First-principles data

BaRhAgSn₂ (space group I4̄m2, tetragonal) by r2SCAN meta-GGA => resistivity times mean free path along worst axis 17.7 ×10⁻¹⁶ Ω m²
Ti₆Rh₅Pt (space group Immm, orthorhombic) by r2SCAN meta-GGA => nearest neighbours (Ti–Rh) 2.67 Å, nearest neighbours (Ti–Pt) 2.73 Å
Mn2AuN (space group P21/m) by r2SCAN meta-GGA => nearest neighbours (Mn–N) 2.02 Å, nearest neighbours (Mn–Au) 2.75 Å
Sr₃Lu₄O₉ (space group R32, rhombohedral) by r2SCAN meta-GGA => bulk over shear modulus 2.19, longitudinal sound speed 5.20 km/s, transverse sound speed 2.77 km/s, mean sound speed 3.09 km/s, Debye temperature 371 K, minimum lattice thermal conductivity 0.97 W/(m K)
Ca₃Zn₃In₈ (space group Immm, orthorhombic) by r2SCAN meta-GGA => volume 24 Å³ per atom
NaCaRhCl₆ (space group P3̄1c, trigonal) by r2SCAN+rVV10 => electron mass (in the ab plane) 14 m_e, electron mass (along c) 4.5 m_e
Ba₃Rh₂H₁₂ (space group P3̄m1, trigonal) by r2SCAN meta-GGA => electrons per atom (filled shells, Ba 5p) 6.0, band centre from the valence band top (filled shells, Ba 5p) -11.31 eV, electrons per atom (filled shells, Rh 4d) 8.4, band centre from the valence band top (filled shells, Rh 4d) -1.03 eV, electrons per atom (filled shells, H 1s) 1.3, band centre from the valence band top (filled shells, H 1s) -1.82 eV
Tl₂Pb₂NpO₆ (space group C2/m, monoclinic) by HSE06 hybrid DFT => calculated band gap 2.9 eV
MgTi₅Mn₄ (space group P4/mmm, tetragonal) by r2SCAN meta-GGA => magnetisation 0.15 T, spin polarisation at Fermi level -63 %
Y₂WMnSi₂C (space group Cm, monoclinic) by r2SCAN meta-GGA => elastic constant (C46) 3.8 GPa
Cu₂NiSe₄ (space group P1̄, triclinic) by r2SCAN meta-GGA => states at the Fermi level 0.49 per eV per atom
TlBa₂LaF₈ (space group I4̄m2, tetragonal) by HSE06 hybrid DFT => calculated least direct gap 6.31 eV, calculated band gap with spin-orbit coupling 5.96 eV, calculated least direct gap with spin-orbit coupling 6.07 eV